Computed values

1. TaSnS4 [C2/m], sheet, 1 layer: HSE06+D3(BJ) density of electronic states g(E) within roughly 0.2 eV on either side of the Fermi level 0.340 states/eV per atom
2. GdMn3O12V4 [Im-3], Ni_Mn defect, 1 in every 6 substituted: DFT-PBEsol lattice constant a 7.334 Å, mean dopant-site bond length (CN = 4) 1.913 Å, ΔV/V (per-atom volumes) -1.108 %
3. CaSe4Y2 [Imma], (110)-oriented surface, film 14.5 angstroms in thickness: HSEsol+SOC E_vac − E_VBM 5.7 eV
4. TiRe2S3Se3 [Cm]: HSE06+D3(BJ) calculated E_gap 0.6 eV
5. Co2CuF8Sr [Cmmm]: DFT (r2SCAN) lattice constant a 6.756 Å, lattice constant b 7.201 Å, c 6.598 Å, mass per unit volume 4.356 g cm⁻³, ⟨dNN⟩ 2.042 Å, shortest nearest-neighbor distance 1.964 Å
6. ZnO2 [Pa-3], (110) surface, 6.9 Å film: DFT (r2SCAN) CBM depth below vacuum 4.0 eV
7. HfO8Si2Sn [Cmmm], neutral H_i defect, 48 atoms per supercell: DFT-PBEsol max. displacement of host atoms 0.242 Å
8. MoPt3 [P63/mmc]: vdW-DF-C09 calculated E_gap 0.0 eV
9. MgPb3S5Sn [R3m], (11-20)-oriented surface, film 8.1 angstroms in thickness: HSEsol (remark: doubtful: the cells may differ in a second way, such as a distortion that only some of them made, so their differences needn't come from the stated change) calculated min. direct gap 2.061 eV
10. AgAu2Zn [P4/mmm]: DFT-PBEsol elastic constant C13 141.1 GPa, elastic constant C33 151.9 GPa, elastic constant C44 59.28 GPa, isotropic Poisson ratio (VRH) 0.419, longitudinal acoustic velocity (polycrystalline average) 3.467 km s⁻¹, aggregate shear-wave velocity VS 1.296 km s⁻¹
11. Hf5PtZn4 [P4/mmm]: DFT-PBEsol bulk modulus B0 138 GPa
12. Au2Cu3InSn6 [Cm]: r2SCAN+D3(BJ)-ATM density of electronic states g(E) within roughly 0.4 eV on either side of the Fermi level 0.333 states/eV per atom
13. B4MoV2 [Immm], (100)-oriented surface, film 4.5 angstroms in thickness: r2SCAN+SOC WF 4.7 eV
14. CHfNNb [P3m1], (11-20)-oriented surface, film 4.7 angstroms in thickness: DFT-PBEsol surface energy 3.2 J/m²
15. InLa2Zn [P4/mmm], (110)-oriented surface, film 8.0 angstroms in thickness: DFT (r2SCAN) WF 3.2 eV
16. AgF2Rb [R-3m], (10-10)-oriented surface, film 7.1 angstroms in thickness: DFT (LDA) CBM depth below vacuum 3.5 eV
17. orthorhombic strontium stannate [Pnma], Y_Sr defect, 1 in every 8 substituted: hybrid DFT (HSE06) calculated largest eigenvalue gap in the neighborhood of the Fermi level 3.304 eV, calculated HOMO-LUMO gap 0.000 eV; vs observed: undoped SrSnO3 (orthorhombic perovskite, Pnma): band gap = 4.27 eV (indirect)
18. Cd3InO6Sc [R3m], neutral Sc_In defect, 44 atoms per supercell: HSEsol calculated largest eigenvalue gap in the neighborhood of the Fermi level 1.838 eV, calculated HOMO-LUMO gap 1.838 eV
19. ClI2Ti [Ama2], Hf_Ti defect, 1 in every 8 substituted: rMS-RPBEl (remark: doubtful: it includes the strain energy of another functional's geometry) ΔE_sub -1.0 eV
20. Sc2Se [P-3m1], P substituting for Se, 1 in 9: DFT (r2SCAN) ΔE_sub 0.4 eV
21. AgPt3 [I4/mmm]: hybrid DFT (HSE06) density of electronic states g(E) within roughly 0.4 eV on either side of the Fermi level 0.813 states/eV per atom
22. Cd2Zn5S7 [R3m], N substituting for S (site 5 of 7), 1 in 21: vdW-DF-C09 (remark: doubtful: the moment doesn't fit the electron count, so bands are partly filled on this k-mesh) total spin moment per cell 0.502 Bohr magnetons, largest local spin magnetic moment μ_spin 0.087 Bohr magnetons
23. Li4CuCl5 [R3m], neutral Li vacancy (site 1 of 4), 40-atom cell, from the pure elements: PET-OMat-S (machine-learned potential) E_f 3.3 eV
24. AlMoNiTa [F-43m], (110)-oriented surface, film 6.5 angstroms in thickness: EAM (force field) surface energy 1.5 J/m²
25. AsCdCs [P4/nmm], (100)-oriented surface, film 11.5 angstroms in thickness: DFT-PBEsol E_vac − E_VBM 3.0 eV
26. alpha-AgGaO2 [R-3m], Pb substituting for Ag, 1 in 7: hybrid DFT (HSE06) (remark: doubtful: a hybrid seldom loses a moment, so this one has probably kept a false state from its start) calculated largest eigenvalue gap in the neighborhood of the Fermi level 2.283 eV, calculated HOMO-LUMO gap 0.000 eV, total spin moment per cell 0.000 Bohr magnetons, largest local spin magnetic moment μ_spin 0.000 Bohr magnetons; vs observed: undoped AgGaO2 (α, delafossite, R-3m): band gap = 2.38 eV
27. Ga2O9Sr3Ta [P-3m1]: SCAN+rVV10 density of electronic states g(E) within roughly 0.4 eV on either side of the Fermi level 0.438 states/eV per atom
28. Sc4CuC2Sb [P-6m2], Ge substituting for Sb, 1 in 4: optB88-vdW (remark: doubtful: the cells may differ in a second way, such as a distortion that only some of them made, so their differences needn't come from the stated change) density of electronic states g(E) within roughly 0.4 eV on either side of the Fermi level 0.501 states/eV per atom
29. Ag2ClBr [Fmm2], (010) surface, 17.7 Å film: HSEsol E_vac − E_VBM 7.0 eV
30. Co4Hf5Zn [P4/mmm]: PBEsol+DMFT maximum long-time d-shell magnetic moment in the paramagnetic phase 0.445 Bohr magnetons, maximum short-time (τ = 0) d-shell moment 1.484 Bohr magnetons, quasiparticle mass enhancement 1.612
31. LaRhGa [P63/mmc], (11-20) surface, 6.5 Å film: hybrid DFT (HSE06) calculated E_gap 0.0 eV
32. Ag3PSe4 [Pmn21], Sb_Se defect (site 1 of 3), 1 in every 16 substituted: r2SCAN+rVV10 (remark: doubtful: it includes the strain energy of another functional's geometry) ΔE_sub 1.1 eV